GGA-PBEsol predicts that C atoms randomly occupying interstitial sites in CoAl (cobalt aluminide) (Pm-3m, No. 221) (concentration of 6.1 per 100 lattice sites, magnetic moments initialized parallel) (remark: not fully relaxed) has a shortest distance from C to the nearest C of 2.84 Å, a shortest distance from C to the nearest Al of 1.94 Å, a shortest distance from C to the nearest Co of 1.68 Å, a shortest distance from Al to the nearest Al of 2.61 Å, a shortest distance from Al to the nearest Co of 2.32 Å and a shortest distance from Co to the nearest Co of 2.50 Å.